When Bi3FeO7 (P21) (at 600 K) is calculated with r2SCAN+U, the percentage ratio of third-order to harmonic forces under classical thermal sampling is 22, the % of heat-carrying phonon scattering from 4ph processes is 13 and the percentage of κ_lat carried by phonon coherences is 45.
When Ir2Al9 (P21/c) (300 K) is calculated with DFT (r2SCAN), the percentage ratio of third-order to harmonic forces under classical thermal sampling is 16, the % of heat-carrying phonon scattering from 4ph processes is 18 and the percentage of κ_lat carried by phonon coherences is 14.
When BaLa2CoS5 (I4/mcm) (at 300 K) is calculated with DFT (r2SCAN), the percentage ratio of third-order to harmonic forces under classical thermal sampling is 18, the % of heat-carrying phonon scattering from 4ph processes is 8 and the percentage of κ_lat carried by phonon coherences is 15.
We ran DFT (r2SCAN) on BaPr2ZnO5 (I4/mcm) (600 K) and found that its percentage ratio of third-order to harmonic forces under classical thermal sampling is 22, its % of heat-carrying phonon scattering from 4ph processes is 17 and its percentage of κ_lat carried by phonon coherences is 35.
We ran r2SCAN+rVV10 on BaDy2S4 (Pnma) (300 K) and found that its percentage ratio of third-order to harmonic forces under classical thermal sampling is 18, its % of heat-carrying phonon scattering from 4ph processes is 4 and its percentage of κ_lat carried by phonon coherences is 5.
We ran r2SCAN+U on double perovskite Ba2CoWO6 (300 K) and found that its percentage ratio of third-order to harmonic forces under classical thermal sampling is 16, its % of heat-carrying phonon scattering from 4ph processes is 7 and its percentage of κ_lat carried by phonon coherences is 5.
We ran DFT (r2SCAN) on SrGaS3 (P-1) (300 K) and found that its percentage ratio of third-order to harmonic forces under classical thermal sampling is 19, its % of heat-carrying phonon scattering from 4ph processes is 8 and its percentage of κ_lat carried by phonon coherences is 9.
When 2H delafossite copper(I) ferrite (300 K) is calculated with r2SCAN+U, the percentage ratio of third-order to harmonic forces under classical thermal sampling is 18, the % of heat-carrying phonon scattering from 4ph processes is 17 and the percentage of κ_lat carried by phonon coherences is 1.
When Gd2NBr3 (P-1) (at 300 K) is calculated with r2SCAN+rVV10, the percentage ratio of third-order to harmonic forces under classical thermal sampling is 16, the % of heat-carrying phonon scattering from 4ph processes is 11 and the percentage of κ_lat carried by phonon coherences is 25.
When lanthanum stannate (Fd-3m) (600 K) is calculated with DFT (r2SCAN), the percentage ratio of third-order to harmonic forces under classical thermal sampling is 20, the % of heat-carrying phonon scattering from 4ph processes is 9 and the percentage of κ_lat carried by phonon coherences is 15.
When Nd2HgO4 (C2/m) (300 K) is calculated with DFT (r2SCAN), the percentage ratio of third-order to harmonic forces under classical thermal sampling is 17, the % of heat-carrying phonon scattering from 4ph processes is 5 and the percentage of κ_lat carried by phonon coherences is 4.
We ran r2SCAN+rVV10 on Ba3As2P (P-62m) (at 300 K) and found that its percentage ratio of third-order to harmonic forces under classical thermal sampling is 23, its % of heat-carrying phonon scattering from 4ph processes is 5 and its percentage of κ_lat carried by phonon coherences is 5.
We ran DFT (r2SCAN) on PdSnS (P213) (300 K) and found that its percentage ratio of third-order to harmonic forces under classical thermal sampling is 18, its % of heat-carrying phonon scattering from 4ph processes is 4 and its percentage of κ_lat carried by phonon coherences is 1.
When Sc4Se5S (C2/m) (300 K) is calculated with DFT (r2SCAN), the percentage ratio of third-order to harmonic forces under classical thermal sampling is 20, the % of heat-carrying phonon scattering from 4ph processes is 8 and the percentage of κ_lat carried by phonon coherences is 5.
When beta-trimagnesium diarsenide (300 K) is calculated with DFT (r2SCAN), the percentage ratio of third-order to harmonic forces under classical thermal sampling is 20, the % of heat-carrying phonon scattering from 4ph processes is 15 and the percentage of κ_lat carried by phonon coherences is 11.
We ran DFT (r2SCAN) on barium orthotellurate (R-3) (300 K) and found that its percentage ratio of third-order to harmonic forces under classical thermal sampling is 15, its % of heat-carrying phonon scattering from 4ph processes is 4 and its percentage of κ_lat carried by phonon coherences is 9.
When MnSnSe4 (P2/m) (at 300 K) is calculated with r2SCAN+rVV10, the percentage ratio of third-order to harmonic forces under classical thermal sampling is 21, the % of heat-carrying phonon scattering from 4ph processes is 6 and the percentage of κ_lat carried by phonon coherences is 1.
We ran DFT (r2SCAN) on Ag2CuSbS4 (I-42m) (300 K) and found that its percentage ratio of third-order to harmonic forces under classical thermal sampling is 25, its % of heat-carrying phonon scattering from 4ph processes is 32 and its percentage of κ_lat carried by phonon coherences is 15.
We ran DFT (r2SCAN) on yttrium orthoborate (P-1) (600 K) and found that its percentage ratio of third-order to harmonic forces under classical thermal sampling is 18, its % of heat-carrying phonon scattering from 4ph processes is 16 and its percentage of κ_lat carried by phonon coherences is 32.
We ran DFT (r2SCAN) on dialuminum trisulfide (Cc) (600 K) and found that its percentage ratio of third-order to harmonic forces under classical thermal sampling is 23, its % of heat-carrying phonon scattering from 4ph processes is 16 and its percentage of κ_lat carried by phonon coherences is 4.
When Ca5Zr3F22 (P21212) (300 K) is calculated with DFT (r2SCAN), the percentage ratio of third-order to harmonic forces under classical thermal sampling is 16, the % of heat-carrying phonon scattering from 4ph processes is 16 and the percentage of κ_lat carried by phonon coherences is 58.
When Al4CO4 (Cmc21) (at 600 K) is calculated with DFT (r2SCAN), the percentage ratio of third-order to harmonic forces under classical thermal sampling is 19, the % of heat-carrying phonon scattering from 4ph processes is 7 and the percentage of κ_lat carried by phonon coherences is 3.
When Cr2VSe4 (C2/m) (300 K) is calculated with DFT (r2SCAN), the percentage ratio of third-order to harmonic forces under classical thermal sampling is 18, the % of heat-carrying phonon scattering from 4ph processes is 5 and the percentage of κ_lat carried by phonon coherences is 1.
When Ba2Cd(BO3)2 (C2/m) (at 600 K) is calculated with DFT (r2SCAN), the percentage ratio of third-order to harmonic forces under classical thermal sampling is 21, the % of heat-carrying phonon scattering from 4ph processes is 18 and the percentage of κ_lat carried by phonon coherences is 28.
We ran DFT (r2SCAN) on YBiO4 (P2/c) (600 K) and found that its percentage ratio of third-order to harmonic forces under classical thermal sampling is 22, its % of heat-carrying phonon scattering from 4ph processes is 12 and its percentage of κ_lat carried by phonon coherences is 25.
When Y4N2SeS2 (C2/m) (300 K) is calculated with DFT (r2SCAN), the percentage ratio of third-order to harmonic forces under classical thermal sampling is 15, the % of heat-carrying phonon scattering from 4ph processes is 10 and the percentage of κ_lat carried by phonon coherences is 2.
We ran DFT (r2SCAN) on Y2CuP2O (C2/m) (600 K) and found that its percentage ratio of third-order to harmonic forces under classical thermal sampling is 24, its % of heat-carrying phonon scattering from 4ph processes is 17 and its percentage of κ_lat carried by phonon coherences is 16.
When BiAsSe (Pnma) (300 K) is calculated with r2SCAN+rVV10, the percentage ratio of third-order to harmonic forces under classical thermal sampling is 18, the % of heat-carrying phonon scattering from 4ph processes is 12 and the percentage of κ_lat carried by phonon coherences is 3.
When β-MoO3 (P21/c) (at 600 K) is calculated with DFT (r2SCAN), the percentage ratio of third-order to harmonic forces under classical thermal sampling is 20, the % of heat-carrying phonon scattering from 4ph processes is 21 and the percentage of κ_lat carried by phonon coherences is 26.
When RhSbSe4 (C2/m) (300 K) is calculated with r2SCAN+rVV10, the percentage ratio of third-order to harmonic forces under classical thermal sampling is 15, the % of heat-carrying phonon scattering from 4ph processes is 4 and the percentage of κ_lat carried by phonon coherences is 0.00.
We ran DFT (r2SCAN) on Ca3AlN3 (P21/c) (300 K) and found that its percentage ratio of third-order to harmonic forces under classical thermal sampling is 14, its % of heat-carrying phonon scattering from 4ph processes is 10 and its percentage of κ_lat carried by phonon coherences is 21.
When AgCdInS3 (Cm) (300 K) is calculated with r2SCAN+rVV10, the percentage ratio of third-order to harmonic forces under classical thermal sampling is 23, the % of heat-carrying phonon scattering from 4ph processes is 42 and the percentage of κ_lat carried by phonon coherences is 9.